DFT results

r2SCAN with a full core hole run on amorphous In-Ga-Zn-O (In:Ga:Zn = 1:3:2), O atom (neighbours Ga at 1.86 Å (which has 5 O), Ga at 1.87 Å (4 O), In at 2.18 Å (5 O)), quenched, defect-free, sample ID 3, 1 eV broadening applied, energy calibrant: measured ZnO peak (remark: such values missed their lab check; a learned potential made the glass) finished: onset of the O K-edge absorption (where the cross-section reaches 0.25 Mb) = 531.94 eV, centroid of the O K-edge absorption (over 528 to 548 eV) = 538.66 eV, peak energy of the O K-edge absorption (1st of 3 peaks) = 534.8 eV, peak energy of the O K-edge absorption (2nd of 3 peaks) = 538.6 eV, peak energy of the O K-edge absorption (3rd of 3 peaks) = 540.6 eV
r2SCAN with a full core hole run on non-crystalline InGaZnO4, O atom (neighbours Zn at 1.89 Å (which has 4 O), Ga at 1.97 Å (4 O), In at 2.37 Å (6 O), In at 2.37 Å (6 O); 1.89 Å from the defect) at an O vacancy (charge 0; the missing O was bonded to 1 In and 2 Ga; nearest metals Ga at 1.6 Å, Ga at 1.8 Å, In at 2.3 Å, Zn at 2.9 Å and Zn at 3.0 Å), 1 eV broadening applied, energy calibrant: measured ZnO peak (remark: such values missed their lab check; a learned potential made the glass) finished: onset of the O K-edge absorption (where the cross-section reaches 0.25 Mb) = 531.33 eV, centroid of the O K-edge absorption (over 528 to 548 eV) = 538.43 eV, peak energy of the O K-edge absorption (1st of 3 peaks) = 533.6 eV, peak energy of the O K-edge absorption (2nd of 3 peaks) = 537.0 eV, peak energy of the O K-edge absorption (3rd of 3 peaks) = 540.1 eV
r2SCAN with half a core hole run on amorphous In-Ga-Zn-O (In:Ga:Zn = 1:3:6), O atom (of a hydroxyl; neighbours Zn at 1.94 Å (which has 3 O), Zn at 2.01 Å (4 O), Zn at 2.15 Å (4 O); H at 0.994 Å; 0.99 Å from the defect) at interstitial H (charge +1; as a hydroxyl; nearest metals Zn at 2.4 Å, Zn at 2.5 Å, Zn at 2.5 Å, Zn at 2.6 Å and Ga at 2.8 Å), 1 eV broadening applied, energy calibrant: measured ZnO peak (remark: such values missed their lab check; a learned potential made the glass) finished: onset of the O K-edge absorption (where the cross-section reaches 0.25 Mb) = 533.79 eV, centroid of the O K-edge absorption (over 528 to 548 eV) = 540.21 eV, peak energy of the O K-edge absorption (1st of 2 peaks) = 535.6 eV, peak energy of the O K-edge absorption (2nd of 2 peaks) = 540.1 eV
r2SCAN with a full core hole run on amorphous In2O3, O atom (neighbours In at 2.04 Å (which has 5 O), In at 2.06 Å (6 O), In at 2.06 Å (5 O)), defect-free, quenched sample 2, 1 eV broadening, energy scale calibrated to ZnO's measured peak (remark: such values missed their lab check; a learned potential made the glass) finished: onset of the O K-edge absorption (where the cross-section reaches 0.25 Mb) = 531.41 eV, centroid of the O K-edge absorption (over 528 to 548 eV) = 538.17 eV, peak energy of the O K-edge absorption (1st of 3 peaks) = 533.0 eV, peak energy of the O K-edge absorption (2nd of 3 peaks) = 535.8 eV, peak energy of the O K-edge absorption (3rd of 3 peaks) = 537.4 eV
r2SCAN with half a core hole run on amorphous ternary oxide containing indium and zinc in a mole ratio of 1 to 1, O atom (neighbours Zn at 1.87 Å (which has 4 O), Zn at 1.91 Å (4 O), In at 2.00 Å (5 O)), quenched, defect-free, sample ID 1, 1 eV broadening applied, energy calibrant: measured ZnO peak (remark: such values missed their lab check; a learned potential made the glass) finished: onset of the O K-edge absorption (where the cross-section reaches 0.25 Mb) = 531.29 eV, centroid of the O K-edge absorption (over 528 to 548 eV) = 538.81 eV, peak energy of the O K-edge absorption (1st of 3 peaks) = 533.4 eV, peak energy of the O K-edge absorption (2nd of 3 peaks) = 535.3 eV, peak energy of the O K-edge absorption (3rd of 3 peaks) = 537.7 eV
r2SCAN with half a core hole run on amorphous ternary oxide containing indium and zinc in a mole ratio of 1 to 3, O atom (of a hydroxyl; neighbours Zn at 2.03 Å (which has 4 O), Zn at 2.04 Å (4 O), Zn at 2.09 Å (4 O); H at 1.003 Å; 1.0 Å from the defect) at interstitial H (charge +1; as a hydroxyl; nearest metals Zn at 2.3 Å, Zn at 2.4 Å, Zn at 2.4 Å, Zn at 2.6 Å and Zn at 2.6 Å), 1 eV broadening applied, energy calibrant: measured ZnO peak (remark: such values missed their lab check; a learned potential made the glass) finished: onset of the O K-edge absorption (where the cross-section reaches 0.25 Mb) = 533.63 eV, centroid of the O K-edge absorption (over 528 to 548 eV) = 540.16 eV, peak energy of the O K-edge absorption (the only peak) = 540.6 eV
LAK with a full core hole on r2SCAN geometries run on amorphous In-Ga-Zn-O (In:Ga:Zn = 10:1:1), O atom (neighbours In at 2.07 Å (which has 5 O), In at 2.15 Å (6 O), In at 2.19 Å (6 O)), quenched, defect-free, sample ID 2, 1 eV broadening applied, energy calibrant: measured ZnO peak (remark: such values missed their lab check; a learned potential made the glass) finished: onset of the O K-edge absorption (where the cross-section reaches 0.25 Mb) = 531.11 eV, centroid of the O K-edge absorption (over 528 to 548 eV) = 538.10 eV, peak energy of the O K-edge absorption (1st of 3 peaks) = 533.1 eV, peak energy of the O K-edge absorption (2nd of 3 peaks) = 539.0 eV, peak energy of the O K-edge absorption (3rd of 3 peaks) = 541.7 eV
r2SCAN with a full core hole run on amorphous In-Ga-Zn-O (In:Ga:Zn = 1:1:4), O atom (neighbours Ga at 1.84 Å (which has 4 O), Zn at 1.99 Å (4 O), Zn at 2.02 Å (4 O)), quenched, defect-free, sample ID 1, 1 eV broadening applied, energy calibrant: measured ZnO peak (remark: such values missed their lab check; a learned potential made the glass) finished: onset of the O K-edge absorption (where the cross-section reaches 0.25 Mb) = 531.85 eV, centroid of the O K-edge absorption (over 528 to 548 eV) = 538.75 eV, peak energy of the O K-edge absorption (1st of 4 peaks) = 534.0 eV, peak energy of the O K-edge absorption (2nd of 4 peaks) = 537.0 eV, peak energy of the O K-edge absorption (3rd of 4 peaks) = 539.1 eV, peak energy of the O K-edge absorption (4th of 4 peaks) = 542.4 eV
LAK with a full core hole on r2SCAN geometries run on amorphous In-Ga-Zn-O (In:Ga:Zn = 4:1:1), O atom (neighbours In at 2.03 Å (which has 5 O), In at 2.09 Å (5 O), In at 2.19 Å (6 O); 2.68 Å from the defect) at an O vacancy (charge +2; the missing O was bonded to 3 In and 1 Ga; nearest metals Ga at 2.1 Å, In at 2.5 Å, In at 2.5 Å, In at 2.6 Å and Zn at 2.8 Å), 1 eV broadening applied, energy calibrant: measured ZnO peak (remark: such values missed their lab check; a learned potential made the glass) finished: onset of the O K-edge absorption (where the cross-section reaches 0.25 Mb) = 530.61 eV, centroid of the O K-edge absorption (over 528 to 548 eV) = 538.09 eV, peak energy of the O K-edge absorption (1st of 4 peaks) = 531.6 eV, peak energy of the O K-edge absorption (2nd of 4 peaks) = 534.9 eV, peak energy of the O K-edge absorption (3rd of 4 peaks) = 536.8 eV, peak energy of the O K-edge absorption (4th of 4 peaks) = 538.6 eV
LAK with a full core hole on r2SCAN geometries run on amorphous ternary oxide containing indium and gallium in a mole ratio of 1 to 1, O atom (of a hydroxyl; neighbours In at 2.18 Å (which has 6 O), In at 2.22 Å (6 O), In at 2.38 Å (7 O); H at 0.980 Å; 0.98 Å from the defect) at interstitial H (charge +1; as a hydroxyl; nearest metals In at 2.6 Å, In at 2.7 Å, In at 2.7 Å, In at 3.0 Å and Ga at 3.0 Å), 1 eV broadening applied, energy calibrant: measured ZnO peak (remark: such values missed their lab check; a learned potential made the glass; includes a lasting rearrangement of the glass) finished: onset of the O K-edge absorption (where the cross-section reaches 0.25 Mb) = 533.66 eV, centroid of the O K-edge absorption (over 528 to 548 eV) = 539.03 eV, peak energy of the O K-edge absorption (1st of 2 peaks) = 536.0 eV, peak energy of the O K-edge absorption (2nd of 2 peaks) = 539.5 eV
r2SCAN with a full core hole run on amorphous In-Ga-Zn-O (In:Ga:Zn = 2:1:2), mean spectrum of 8 random O atoms, quenched, defect-free, sample ID 2, 1 eV broadening applied, energy calibrant: measured ZnO peak (remark: such values missed their lab check; a learned potential made the glass) finished: onset of the O K-edge absorption (where the cross-section reaches 0.25 Mb) = 531.70 eV, centroid of the O K-edge absorption (over 528 to 548 eV) = 538.43 eV, peak energy of the O K-edge absorption (1st of 2 peaks) = 533.9 eV, peak energy of the O K-edge absorption (2nd of 2 peaks) = 537.1 eV